DFT results

r2SCAN gives KMoF<sub>4</sub> in P2<sub>1</sub>, No. 4 a mean atomic volume of 16 Å^3/atom.
r2SCAN+U gives Mn<sub>2</sub>WF<sub>7</sub> in C2/m, No. 12 a formation energy of -2.7 eV atom⁻¹.
r2SCAN+rVV10 predicts that Tl<sub>2</sub>PbO<sub>2</sub> in Pnma, No. 62 has a mean atomic volume of 23 Å^3/atom.
r2SCAN predicts that Sr<sub>2</sub>Ir<sub>3</sub>Cu<sub>7</sub> in P6/mmm, No. 191 has a calculated energy band gap of 0.0 eV.
r2SCAN+U gives Cr2B3O8 in I212121 (remark: the magnetic order is undecided) a maximum on-site magnetic moment of 1.96 μB and a μ_0M_s of 0.00 T.
Measurements on Sm2O3 (C2/m) find a formation enthalpy of -433.9 kcal/mol (monoclinic, 298.15 K). PBEsol gives Sm<sub>2</sub>O<sub>3</sub> (samarium(III) oxide) in C2/m, No. 12 a formation energy of -3.5 eV atom⁻¹.
Experimentally, KIO4 (I41/a) has a formation enthalpy of -467.2 kJ/mol (298 K). rev-vdW-DF2 predicts that KIO<sub>4</sub> (potassium periodate) in I4<sub>1</sub>/a, No. 88 has a formation energy of -0.8 eV atom⁻¹.
r2SCAN gives Mg<sub>3</sub>SbN in P6<sub>3</sub>/mmc, No. 194 a magnetic moment of 0.0 μB per atom.